Computed values

Within r²SCAN, the V_O-V_O complex in rutile tin dioxide (P42/mnm) (net charge +2 e) (remark: the vacancy's electrons may be shared out unevenly) is found to have a Sn Bader charge (mean of 2 atoms, 1.6 Å from defect centre) of 1.91 e, an O Bader charge (mean of 4 atoms, 2.6 Å from defect centre) of -1.26 e, a Sn Bader charge (mean of 2 atoms, 3.6 Å from defect centre) of 2.46 e and an O Bader charge (mean of 8 atoms, 3.9 Å from defect centre) of -1.27 e. Within r²SCAN, cleavage through a sheet of Sn on Au sites in the (111) plane of gold (Fm-3m) (tin sheet concentration 3.39/nm², equivalent to 1 in every 4 primitive planar cells, neutral supercell, split at an interlayer distance of 2.38 Å and then relaxed, Sn on the exposed face) is found to have a partial charge on tin from Bader analysis of 0.76 e, a closest Sn-Au contact of 2.922 angstrom and a z(Sn) − z(topmost host atom) of 0.17 angstrom.